Simulation summary

Crystal	Space group	Case	Functional	Remark	Result
HfSn3O8	C222, orthorhombic	neutral Sn monovacancy (VSn) (site 2 of 2), calculated in a cell of 36 atoms	r²SCAN	-	mean outward shift of the defect site's first shell of neighbours 0.128 Å; largest shift of a host atom 0.395 Å
IrCoNiSi6	Imm2, orthorhombic	neutral Si monovacancy (VSi) (next to 1 Co, 1 Ir, 2 Ni and 6 Si), calculated in a cell of 36 atoms	GGA-PBEsol	-	mean outward shift of the defect site's first shell of neighbours -0.021 Å; largest shift of a host atom 0.131 Å
Ni4InSb	P-6m2, hexagonal	neutral In on the Sb site (InSb), calculated in a cell of 36 atoms	GGA-PBE	-	mean outward shift of the defect site's first shell of neighbours 0.031 Å; largest shift of a host atom 0.079 Å
TiMo	Cmmm, orthorhombic	neutral Ti monovacancy (VTi), calculated in a cell of 32 atoms	LDA	doubtful: a label or description may not fit the structure that was computed	mean outward shift of the defect site's first shell of neighbours -0.033 Å
Sn2GeSiO8	Cmmm, orthorhombic	neutral O monovacancy (VO) (next to 1 Ge and 2 Sn), calculated in a cell of 24 atoms	GGA-PBEsol	-	mean outward shift of the defect site's first shell of neighbours -0.112 Å; largest shift of a host atom 0.193 Å
ordered WS0.5Se1.5	P-3m1, trigonal	neutral Se monovacancy (VSe) (site 1 of 3), calculated in a cell of 36 atoms	PBE+D3(BJ)	-	mean outward shift of the defect site's first shell of neighbours -0.079 Å; largest shift of a host atom 0.089 Å
HfTiO4	C2/m	neutral Hf-on-Ti antisite, 36-atom cell	GGA-PBEsol	-	mean outward shift of the defect site's first shell of neighbours 0.084 Å; largest shift of a host atom 0.111 Å
Li16Nb2N8O	R-3, rhombohedral	neutral N monovacancy (VN) (site 1 of 2), calculated in a cell of 27 atoms	GGA-PBE	-	mean outward shift of the defect site's first shell of neighbours 0.100 Å; largest shift of a host atom 0.268 Å
MgZnSiO4	Imma, orthorhombic	neutral Si on the Zn site (SiZn), calculated in a cell of 28 atoms	GGA-PBE	-	mean outward shift of the defect site's first shell of neighbours 0.151 Å; largest shift of a host atom 2.203 Å
Cu2Al3	Immm	neutral Al vacancy (next to 7 Al and 5 Cu), 35-atom cell	GGA-PBEsol	-	mean outward shift of the defect site's first shell of neighbours -0.055 Å; largest shift of a host atom 0.261 Å
LiCdGa2	P2/m	neutral Ga-on-Cd antisite (site 2 of 2), 24-atom cell	GGA-PBEsol	-	mean outward shift of the defect site's first shell of neighbours -0.028 Å; largest shift of a host atom 0.063 Å
ordered Mg0.8Zn0.2O	I4/m, tetragonal	neutral Mg monovacancy (VMg), calculated in a cell of 40 atoms	GGA-PBEsol	-	mean outward shift of the defect site's first shell of neighbours 0.145 Å; largest shift of a host atom 0.215 Å
SnSi5C6	P3m1, trigonal	neutral C monovacancy (VC) (site 2 of 6), calculated in a cell of 48 atoms	GGA-PBEsol	-	mean outward shift of the defect site's first shell of neighbours 0.044 Å; largest shift of a host atom 0.090 Å
CoAl5	P2/m	neutral Co vacancy, under +2% of biaxial strain in the (001) plane ({111} on the underlying cubic axes), 24-atom cell	GGA-PBE	-	mean outward shift of the defect site's first shell of neighbours 0.051 Å; largest shift of a host atom 0.170 Å
CaNi2P2	I4/mmm, tetragonal	neutral Ca monovacancy (VCa), calculated in a cell of 25 atoms	GGA-PBEsol	-	mean outward shift of the defect site's first shell of neighbours -0.011 Å; largest shift of a host atom 0.026 Å
Ge3Si	Cm	neutral Si vacancy (site 3 of 3), 36-atom cell	GGA-PBE	-	mean outward shift of the defect site's first shell of neighbours -0.198 Å; largest shift of a host atom 0.295 Å
Al5B2P7	Cm, monoclinic	neutral P monovacancy (VP) (next to 2 B), calculated in a cell of 28 atoms	r²SCAN	doubtful: the result may have an error that comes from the set-up or the analysis	mean outward shift of the defect site's first shell of neighbours 0.500 Å
ordered InP0.75Sb0.25	P3m1, trigonal	neutral In monovacancy (VIn) (site 3 of 4), calculated in a cell of 32 atoms	GGA-PBE	-	mean outward shift of the defect site's first shell of neighbours -0.126 Å; largest shift of a host atom 0.175 Å
Ge5Si2	P-1, triclinic	neutral Ge on the Si site (GeSi) (next to 4 Ge), calculated in a cell of 28 atoms	GGA-PBEsol	-	mean outward shift of the defect site's first shell of neighbours 0.039 Å; largest shift of a host atom 0.043 Å
Al7As4Sb3	R3m, rhombohedral	neutral Al monovacancy (VAl) (site 2 of 7), calculated in a cell of 42 atoms	GGA-PBEsol	-	mean outward shift of the defect site's first shell of neighbours -0.380 Å; largest shift of a host atom 0.430 Å
Cu4TiP2As2	P4/mmm	neutral Cu vacancy, 36-atom cell	GGA-PBE	-	mean outward shift of the defect site's first shell of neighbours -0.182 Å; largest shift of a host atom 0.537 Å
NbMoAs2	P-3m1, trigonal	neutral As on the Nb site (AsNb) (site 1 of 2), calculated in a cell of 32 atoms	GGA-PBEsol	-	mean outward shift of the defect site's first shell of neighbours 0.044 Å; largest shift of a host atom 0.307 Å
ordered Ge0.25Si0.75O2	C2, monoclinic	neutral Si monovacancy (VSi) (site 2 of 2), calculated in a cell of 24 atoms	LDA	-	mean outward shift of the defect site's first shell of neighbours -0.261 Å; largest shift of a host atom 0.578 Å
ZnInAlO4	R3m, rhombohedral	neutral Al monovacancy (VAl), calculated in a cell of 49 atoms	GGA-PBE	-	mean outward shift of the defect site's first shell of neighbours 0.307 Å; largest shift of a host atom 0.369 Å